Simulation summary

LAK on r2SCAN geometries run on Ga-Zn-O in the amorphous phase (Ga:Zn at. ratio 2:1), Ga atom (bonded to 4 O; 3.12 Å from the defect) at an O vacancy holding one H (charge +1; as H on metal; the missing O was bonded to 2 Ga and 1 Zn; nearest metals Ga at 1.6 Å, Zn at 2.4 Å, Ga at 2.4 Å, Ga at 3.1 Å and Ga at 3.1 Å) (remark: such values missed their lab check; a learned potential made the glass; the sign means little, as η is near 1) finished: ⁷¹Ga quadrupolar coupling constant C_Q = -11.8 MHz